First-principles data

[r²SCAN on r²SCAN+rVV10 geometries] a free-standing (-111) film of 5 cation layers cut from monoclinic (P21/c) HfO2, with 4 × (O replaced by NH) on each face per 44 Å² cell (remark: not checked against measurements; sensitive to the arrangement of H): magnitude of the difference between its faces' vacuum levels = 0.00 eV
[PBEsol on r²SCAN+rVV10 geometries] a free-standing (010) film of 6 cation layers cut from monoclinic (P21/c) Hf0.5Zr0.5O2, Hf and Zr in alternate planes, with 2 HF taken up on each face per 27 Å² cell (remark: not checked against measurements; sensitive to the arrangement of H): magnitude of the difference between its faces' vacuum levels = 0.00 eV
[r²SCAN+rVV10] free-standing (100) slab of antipolar orthorhombic (Pbca) ZrO2 with 6 cation layers, HCl adsorbed on both surfaces at 1 per 27 Å² each, indexed to lattice parameters 10.1, 5.3 and 5.1 Å (remark: not checked against measurements; sensitive to the arrangement of H): magnitude of the difference between its faces' vacuum levels = 0.00 eV, change in ionisation energy from the bare film (from the bulk band edge, mean of both faces) = 0.63 eV